DFT results

Calculations on nitrogen at the oxygen position (site 3 of 3) in KLaTi2O6 (P4/mmm) (substitution level 1/24) with SevenNet-l3i5 (machine-learned potential) yield an energy of substitution of 4.81 eV.
With r2SCAN+SOC, we obtain for In substituting for Al (14-fold site) in ScTiNi4Al2 (P4/mmm) (1 in 8) (remark: doubtful: it includes the strain energy of another functional's geometry) an energy of substitution of 0.62 eV.
Calculations on niobium at the titanium position (next to 8 Pt, 2 Ta and 2 Ti) in Ti2TaPt3 (Imma) (substitution level 1/12) with DFT (r2SCAN) yield an energy of substitution of 0.53 eV.
Calculations on Te substituting for I in SbSI (C2/m) (1 in 12) with r2SCAN+D3(BJ) yield an energy of substitution of 1.68 eV.
Calculations on silver at the molybdenum position in Cr3Si-type Mo3Al (substitution level 1/24) with PET-OMat-S (machine-learned potential) yield an energy of substitution of 2.32 eV.
With DFT-PBEsol, we obtain for Pb substituting for P (site 5 of 7) in Ag3P11 (Cm) (1 in 22) an energy of substitution of 1.10 eV.
With r2SCAN+rVV10, we obtain for aluminum at the iron position in FeGa5 (I4/mcm) (substitution level 1/8) (remark: doubtful: it includes the strain energy of another functional's geometry) an energy of substitution of 0.90 eV.
With hybrid DFT (HSE06), we obtain for indium at the silver position in Ag2Cu3Al8 (Cmmm) (substitution level 1/4) an energy of substitution of 1.18 eV.
With DFT-PBEsol, we obtain for P substituting for Ge (site 1 of 5) in Sn5Ge5Si2 (P3m1) (1 in 15) (remark: doubtful) an energy of substitution of 0.17 eV.
Calculations on Au substituting for Ir (site 1 of 2) in Ti6Ir7Al16 (Fm-3m) (1 in 7) with mBEEF (remark: doubtful: it includes the strain energy of another functional's geometry) yield an energy of substitution of 0.65 eV.
With hybrid DFT (HSE06), we obtain for bismuth at the tin position (site 1 of 2) in SnGe4 (Cm) (substitution level 1/6) an energy of substitution of 1.12 eV.
Calculations on ruthenium at the iridium position (next to 2 Fe, 8 Ir and 2 Pt) in FeIr6Pt (P4/mmm) (substitution level 1/24) with DFT-PBEsol (remark: doubtful) yield an energy of substitution of -0.41 eV.
Calculations on arsenic at the selenium position (site 1 of 3) in Ga8Se3S5 (P1) (substitution level 1/6) with HSE06+D3(BJ) (remark: doubtful) yield an energy of substitution of 2.24 eV.
With DFT (LDA), we obtain for nickel at the copper position in stannite-type Cu2HgSiTe4 (substitution level 1/10) an energy of substitution of 0.65 eV.
Calculations on nitrogen at the carbon position in Mo2PtC (P-3m1) (substitution level 1/9) with hybrid DFT (HSE06) yield an energy of substitution of -0.17 eV.
With DFT (r2SCAN), we obtain for Nb substituting for Hf in BaPbHf2O6 (Amm2) (1 in 6) (remark: doubtful) an energy of substitution of 3.41 eV.